PBE+D3(BJ) predicts that S (Pmma) has a density of states within about 0.4 eV of the Fermi energy of 0.429 states/eV per atom.

PET-MAD-S 1.6 (machine-learned potential) predicts that PbSiBi₂ (R3m) has a K0 of 31 GPa.

PET-OMat-S (machine-learned potential) gives HfNbAlC (P3̄m1) an elastic stiffness constant C44 of 110.4 GPa, a Poisson's ratio from the Hill-averaged bulk and shear moduli of 0.216, a speed of sound (longitudinal, polycrystalline) of 5.832 km/s, a transverse acoustic velocity vT in polycrystalline form of 3.510 km/s and a ΘD (elastic) of 461.0 K.

DFT-r2SCAN predicts that InGa₃Al₂P₂As₄ (P1) has a total energy with respect to the P1 configuration with 50% unlike-atom pairs of 1.566 meV per atom.